According to r2SCAN+rVV10, AuSiNS (space group Pc) has a magnetization M of 0.00 μ_B/atom.